B3PW91 gives ordered BaSe0.5S0.5 in P4/mmm ((001)-plane biaxial strain: +3.6%) a theoretical smallest direct gap of 3.388 eV. GGA-PBE gives LaYTa2O8 in C2 a theoretical smallest direct gap of 4.262 eV. HSE06 gives ScAlO3 in R3c (+2% uniaxial strain along [1-100]) a theoretical smallest direct gap of 6.732 eV. GGA-PBEsol gives ordered NaMnP0.25As0.75 in P4mm ((100)-plane biaxial strain: +1.6%) (remark: doubtful: the gap is so narrow that the bands may be crossed or inverted) a theoretical smallest direct gap of 0.223 eV.